Simulation summary

PW6B95-D3(BJ)//ωB97X-D3(BJ) run on gas-phase oxidative addition Rh(EtCp) + H2O → RhH(EtCp)(OH) (remark: the same calculation in ωB97M-V missed its lab check on activation energies) finished: activation enthalpy at 298 K (from separated reactants, singlet path) = 27.4 kJ/mol
r2SCAN-D4//ωB97X-D3(BJ) run on gas-phase addition Mo((CH3)3CN)2Cl2 + HI → Mo((CH3)3CNH)((CH3)3CN)Cl2I (remark: not checked against measurements) finished: activation enthalpy at 298 K (from separated reactants, singlet path) = -9.4 kJ/mol